Simulation summary

InGaZnO4 in the amorphous state, O atom (bonded to 3 In; 3.77 Å from the defect) at interstitial H (charge +1; as a hydroxyl; nearest metals In at 2.4 Å, Zn at 2.5 Å, Zn at 2.6 Å, In at 2.6 Å and Ga at 2.7 Å)
functional: r²SCAN
remark: not checked against measurements; a learned potential made the glass; without the cell's charged background, about 0.2 eV higher per unit of positive charge; with the core hole its sign may differ
initial-state chemical shift of the O 1s binding energy from its mean in the defect-free film: -0.42 eV
initial-state ΔBE(O 1s) vs. the same atom without the defect: 0.10 eV

a-In–Ga–Zn–O with cation ratio In:Ga:Zn = 1:4:1, O atom (bonded to 2 Ga and 1 Zn; 2.56 Å from the defect) at an O vacancy holding two H (charge 0; as two H on metals; the missing O was bonded to 1 In and 2 Ga; nearest metals Ga at 2.1 Å, Ga at 2.4 Å, In at 2.5 Å, Ga at 2.9 Å and Ga at 3.3 Å)
functional: r²SCAN
remark: not checked against measurements; a learned potential made the glass; with the core hole its sign may differ
initial-state chemical shift of the O 1s binding energy from its mean in the defect-free film: -0.35 eV
initial-state ΔBE(O 1s) vs. the same atom without the defect: -0.37 eV

Ga2O3 in the amorphous state, O atom (bonded to 4 Ga; 2.85 Å from the defect) at an O vacancy (charge 0; the missing O was bonded to 3 Ga; nearest metals Ga at 1.5 Å, Ga at 1.7 Å, Ga at 2.0 Å, Ga at 2.8 Å and Ga at 3.1 Å)
functional: r²SCAN
remark: not checked against measurements; a learned potential made the glass; with the core hole its sign may differ
initial-state chemical shift of the O 1s binding energy from its mean in the defect-free film: 0.13 eV
initial-state ΔBE(O 1s) vs. the same atom without the defect: 0.10 eV

a-In–Ga–Zn–O with cation ratio In:Ga:Zn = 2:3:1, O atom (bonded to 1 In and 2 Ga; 3.33 Å from the defect) at interstitial H (charge -1; as H on metal; nearest metals Zn at 1.6 Å, Ga at 2.6 Å, Ga at 2.7 Å, Ga at 3.1 Å and Ga at 3.1 Å)
functional: r²SCAN
remark: not checked against measurements; a learned potential made the glass; usually not the lowest form at this charge; without the cell's charged background, about 0.2 eV higher per unit of positive charge; with the core hole its sign may differ
initial-state chemical shift of the O 1s binding energy from its mean in the defect-free film: 0.13 eV
initial-state ΔBE(O 1s) vs. the same atom without the defect: 0.03 eV

a-In–Ga–Zn–O with cation ratio In:Ga:Zn = 1:3:6, O atom (bonded to 4 Zn; 2.98 Å from the defect) at an O vacancy (charge 0; the missing O was bonded to 1 In, 2 Ga and 1 Zn; nearest metals Ga at 1.7 Å, Ga at 1.7 Å, Zn at 1.8 Å, In at 2.7 Å and Ga at 3.2 Å)
functional: r²SCAN
remark: not checked against measurements; a learned potential made the glass; with the core hole its sign may differ
initial-state chemical shift of the O 1s binding energy from its mean in the defect-free film: 0.52 eV
initial-state ΔBE(O 1s) vs. the same atom without the defect: 0.08 eV

a-In–Ga–Zn–O with cation ratio In:Ga:Zn = 3:1:1, O atom (of a hydroxyl; neighbours In at 2.16 Å (which has 5 O), In at 2.27 Å (6 O); H at 0.980 Å; 0.98 Å from the defect) at interstitial H (charge -1; as a hydroxyl; nearest metals In at 2.7 Å, In at 2.7 Å, In at 2.9 Å, In at 3.0 Å and Ga at 3.0 Å)
functional: r²SCAN
remark: not checked against measurements; a learned potential made the glass; metals trap two of the electrons, and in HSE06 such forms are almost never as stable as charge +1; without the cell's charged background, about 0.2 eV higher per unit of positive charge; with the core hole its sign may differ
initial-state chemical shift of the O 1s binding energy from its mean in the defect-free film: 0.58 eV
initial-state ΔBE(O 1s) vs. the same atom without the defect: 0.96 eV

a-In–Ga–Zn–O with cation ratio In:Ga:Zn = 2:1:1, O atom (bonded to 1 In, 1 Ga and 1 Zn; 2.69 Å from the defect) at interstitial H (charge -1; as H on metal; nearest metals Zn at 1.7 Å, In at 2.0 Å, Ga at 2.7 Å, In at 3.2 Å and In at 3.3 Å)
functional: r²SCAN
remark: not checked against measurements; a learned potential made the glass; usually not the lowest form at this charge; without the cell's charged background, about 0.2 eV higher per unit of positive charge; with the core hole its sign may differ
initial-state chemical shift of the O 1s binding energy from its mean in the defect-free film: -0.10 eV
initial-state ΔBE(O 1s) vs. the same atom without the defect: -0.29 eV

a-In–Ga–Zn–O with cation ratio In:Ga:Zn = 2:1:2, O atom (bonded to 1 In and 2 Zn; to 1 In, 1 Ga and 2 Zn without the defect; 3.40 Å from the defect) at interstitial H (charge +1; as a hydroxyl; nearest metals Ga at 2.4 Å, In at 2.4 Å, In at 2.7 Å, Zn at 2.8 Å and Zn at 3.0 Å)
functional: r²SCAN
remark: not checked against measurements; a learned potential made the glass; without the cell's charged background, about 0.2 eV higher per unit of positive charge; with the core hole its sign may differ
initial-state chemical shift of the O 1s binding energy from its mean in the defect-free film: -0.46 eV
initial-state ΔBE(O 1s) vs. the same atom without the defect: -0.52 eV

a-In–Ga–Zn–O with cation ratio In:Ga:Zn = 4:2:3, O atom (neighbours In at 2.05 Å (which has 5 O), In at 2.10 Å (5 O), In at 2.11 Å (6 O)), non-defective cell, melt-quench realization 2
functional: r²SCAN
remark: not checked against measurements; a learned potential made the glass
initial-state chemical shift of the O 1s binding energy from its mean in the defect-free film: -0.28 eV

amorphous indium zinc oxide with an atomic In:Zn ratio of 1:5, O atom (bonded to 1 In and 3 Zn; 3.26 Å from the defect) at interstitial H (charge +1; as a hydroxyl; nearest metals Zn at 2.4 Å, Zn at 2.5 Å, Zn at 2.5 Å, Zn at 2.6 Å and Zn at 2.7 Å)
functional: r²SCAN
remark: not checked against measurements; a learned potential made the glass; includes a lasting rearrangement of the glass; without the cell's charged background, about 0.2 eV higher per unit of positive charge; with the core hole its sign may differ
initial-state chemical shift of the O 1s binding energy from its mean in the defect-free film: -0.11 eV
initial-state ΔBE(O 1s) vs. the same atom without the defect: 0.09 eV